Computed values

We ran DFT-r2SCAN on N$_2$SiTi$_4$ [Cmcm] and found that its V/N is 12 Å3/atom. When Ba$_3$Nb$_2$O$_9$Sr [P6$_3$/m] is calculated with a fit to the RPA's screening (on r²SCAN's bands), the reciprocal screening length is 1.37 Å⁻¹. We ran DFT-r2SCAN on O$_3$Sr [Aea2] and found that its maximum acousto-optic figure of merit M$_2$ for longitudinal waves is 5.07 10⁻¹⁵ s³/kg, its max. Brillouin FOM (n⁷p²/ρv) is 164.7 10⁻⁹ m² s/kg, its pressure coefficient of the mean refractive index is 6.23 10⁻³ per GPa and its stress-optical constant C$_{max}$ is 20.8 per TPa. When Ag4SiO4 [P42/n] is calculated with DFT-PBEsol, the magnetic moment is 0.0 Bohr magnetons per atom. We ran r²SCAN+rVV10 on CdClHgP [Pna2$_1$] and found that its magnetic moment is 0.0 Bohr magnetons per atom. When wolframite-type O$_4$ScTa is calculated with G0W0@r²SCAN (with r²SCAN's spin-orbit coupling added), the calculated direct QP gap minus fundamental QP gap (G_0W_0, SOC included) is 0.00 eV. We ran r²SCAN+rVV10 on C$_4$PtTh$_6$ [C2/m] and found that its rigidity modulus is 51 GPa and its Young's modulus is 132 GPa. We ran r²SCAN, of the electrons alone, at long wavelengths on wurtzite-stannite CdCu$_2$Se$_4$Si and found that its optical birefringence is 0.077 and its refractive index n is 2.854. When Mg$_8$Ru [I4/mmm] is calculated with DFT-r2SCAN, the magnetic moment is 0.0 Bohr magnetons per atom. We ran DFT-r2SCAN on AgAl$_3$As$_2$Te$_2$ [P-4m2] and found that its compression modulus is 60 GPa. When Ir$_2$Ru(051) [Immm] is calculated with DFT-r2SCAN, the surface energy σ is 2.9 J/m2. When Ga$_2$OSc$_2$Y$_2$ [I4/mmm] is calculated with DFT-r2SCAN (remark: without scattering by electrons; metallic, and in good metals electrons carry most of the heat; the lattice part leaves out scattering by electrons, so may be too high), the κ$_L$ along a at 300 K (BTE, r2SCAN) is 10.76 W m-1 K-1, the κ$_{ph}$(300 K) parallel to b from the Peierls–Boltzmann equation at the r²SCAN level is 10.76 W m-1 K-1, the phonon thermal conductivity along the c axis at 300 K from r2SCAN Boltzmann transport calculations is 3.91 W m-1 K-1, the κ$_L$ (avg., isotopically pure, 300 K, r2SCAN-BTE) is 8.54 W m-1 K-1 and the lattice contribution to the thermal conductivity at 300 K, maximized over direction (Boltzmann equation, r2SCAN functional) is 10.76 W m-1 K-1. We ran DFT-r2SCAN on CdCuGaS$_3$(010) [Cm] and found that its surface energy σ is 0.4 J/m2. We ran DFT-PBEsol on O$_8$Ta$_2$Zn$_3$ [C2/c] and found that its magnetic moment is 0.0 Bohr magnetons per atom. We ran r²SCAN+rVV10 on the (10-1) surface of Bi3TaO7 [P-1] and found that its E$_{vac}$ − E$_{VBM}$ is 4.8 eV. We ran DFT-r2SCAN on NiNpRu [Imma] (remark: the magnetic order is undecided) and found that its magnetic moment is 0.0 Bohr magnetons per atom.